First-principles data

Calculations on the point defect Au_Si in 4H-SiC in #186 (4H polytype, charge +1, spin 1, on the hexagonal site of Si, about Cs symmetry, nucleus: C with 3 Si at 1.87 to 1.90 Å and 1 Au at 2.09 Å, 3.45 Å from the atom with the most spin, mean of 2 alike) with HSE06 (remark: the ground state is unsure) yield a carbon-13 contact hyperfine coupling of 5.18 MHz, a ¹³C anisotropic hyperfine parameter b (A∥ = a + 2b) of 7.03 MHz, a local spin population from Voronoi analysis of 0.159 electrons, a s-projected spin magnetization within the atom's PAW sphere of 0.004 electrons and a PAW-sphere p spin population of the atom of 0.083 electrons.

With DD-PBE0 on HSE06 geometries, we obtain for N on C's site next to N on C's site in C in Fd-3m (charge +1, spin 1/2, about D3d symmetry, nucleus: C with 1 N at 1.48 Å and 3 C at 1.53 to 1.55 Å, 1.48 Å from the atom with the most spin, mean of 6 alike) a carbon-13 contact hyperfine coupling of -12.0 MHz, a ¹³C anisotropic hyperfine parameter b (A∥ = a + 2b) of 1.35 MHz and a local spin population from Voronoi analysis of -0.004 electrons.